DFT results

* β-Si3N4 (space group P63/m), Sb on N's site, charge -1, spin 1/2, on the N site with 3 Si at a mean 1.74 Å, about Cs symmetry, nucleus: Si with 4 N at 1.73 to 1.74 Å, 4.59 Å from the atom with the most spin: PBEsol on HSE06 geometries (remark: this charge is never the stable one) net spin on the atom (in its Voronoi cell) 0.019 electrons
* diamond cubic Si (space group Fd-3m, cubic), vacancy–carbon defect pair (Vac_Si–C_Si), charge -1, spin 1/2, about Cs symmetry, nucleus: Si with 4 Si at 2.36 Å, 5.91 Å from the atom with the most spin, mean of 2 alike: DD-PBE0 on HSE06 geometries net spin on the atom (in its Voronoi cell) 0.016 electrons
* wurtzite AlN (space group P63mc), C on Al's site, charge 0, spin 1/2, about Cs symmetry, nucleus: Al with 4 N at 1.87 to 2.00 Å, 3.08 Å from the atom with the most spin, mean of 2 alike: r2SCAN on HSE06 geometries net spin on the atom (in its Voronoi cell) 0.014 electrons
* cubic diamond (C), carbon–carbon defect pair (C_i–C_i), charge +1, spin 1/2, about C2h symmetry, nucleus: C with 4 C at 1.33 to 1.54 Å, 1.33 Å from the atom with the most spin, mean of 4 alike: r2SCAN on HSE06 geometries net spin on the atom (in its Voronoi cell) 0.006 electrons